DFT results

Within DFT-PBE, zinc-blende ZnSe is found to have a theoretical direct band gap of 1.164 eV. Experimentally, ZnSe (F-43m) has a band gap of 2.8 eV (cubic).
Within DFT-PBEsol, cristobalite-like BPO4 is found to have an electron effective mass of 0.58 mₑ.
Zr3Mo3Si2 (R32) was studied in DFT-PBEsol, where its cell volume per atom equals 17 Å³/atom.
Within DFT-PBEsol, TiCu (P-6m2) (at 7.5 GPa) is found to have a lattice constant a of 2.594 Å, a cell length c of 4.471 Å, a mass density of 7.104 g/cc, an avg. NN distance rNN of 2.594 Å, a minimum distance from Cu to its nearest neighbors of 2.594 Å and a maximum distance from Cu to its first-shell neighbors of 2.691 Å. In the lab, TiCu (amorphous) at ambient pressure shows a density of 6.25 g/cm³.
Sr2TiFeO6 (P4/mmm) was studied in WC, where its theoretical bandgap equals 0.0 eV.
Within optB86b-vdW, a sheet of ordered MoS0.5Se1.5 (biaxially strained in plane by +1.6%) (remark: doubtful) is found to have an ionization potential (IP) of 5.8 eV.
Within DFT-PBEsol, GdYSi4 (I-4m2) is found to have a cell volume per atom of 19 Å³/atom.
Within DFT-PBEsol, ordered Sc0.5In0.375Al0.125N (Pm) is found to have a ΔHf of -1.1 eV atom⁻¹.
Within HSE06@PBE, Mg3Zn3S5Se (P3m1) is found to have a theoretical bandgap of 2.9 eV.
Within DFT-r2SCAN, δ′-NbN (under biaxial strain of -3% in the (11-20) plane) is found to have a density of states at the Fermi level of 0.182 states/eV per atom and an average Fermi velocity of 5.378 10⁵ m/s.
Within DFT-PBE, Ti3NbN4 (I4/mmm) (-0.5% biaxial strain in the (110) plane) is found to have a perpendicular strain ε⊥ along the (110) normal of 0.345 %.
Within DFT-r2SCAN, a sheet of SnO is found to have a theoretical direct band gap of 3.152 eV.